Computed values

formula & symmetry & functional & max. atomic moment [μB] & magnetic polarization J [T] & energetic preference for ferromagnetism over the lowest-lying alternative ordering [meV per magnetic atom] \\
\hline
MnMoCl5 & C2221 & r2SCAN+U+rVV10 & 4.38 & 0.00 & -115 \\